Simulation summary

Within PBEsol on HSE06 geometries, Pt on Hf's site in HfZrO4 (space group Pc) (polar orthorhombic phase, Hf and Zr in alternate (001) planes, charge -3, spin 1/2, about C1 symmetry, nucleus: Zr with 7 O at 2.02 to 2.33 Å and 1 Pt at 2.77 Å, 2.77 Å from the atom with the most spin) (remark: not checked against measurements; this charge is never the stable one) is found to have an e²qQ/h (⁹¹Zr) of -34.6 MHz.